monoclinic Bi3AsS6 (P21/m, No. 11), (001) surface, S-terminated, with Bi and S beneath, from the bulk band edges | HSE06 hybrid DFT | electron affinity: 4.66 eV